DFT results

PBEsol ΔSCF on r2SCAN+rVV10 geometries run on hydroxylated wurtzite ZnO(0001) with a bridging OH density of 5.6 × 10¹⁴ cm⁻², surface Zn atom (bonded to 4 O; 1.2 Å below the adsorbate-free surface's top heavy atom; one of 3 alike) beside the adsorbed product of the step O-H* + InMe2(dmp) → O-InMe(dmp)* + CH4 (dmp = 3-dimethylaminopropyl), adsorbed at a surface density of 0.92 × 10¹⁴ per cm² (remark: its lab check passed, but had no case like this; the slab has an unscreened polarization field; the slab's own field lowers the top's lines by roughly 0.2 eV against the substrate's; the product may have lower forms) finished: Zn 2p3/2 binding energy shift relative to the substrate peak = 0.50 eV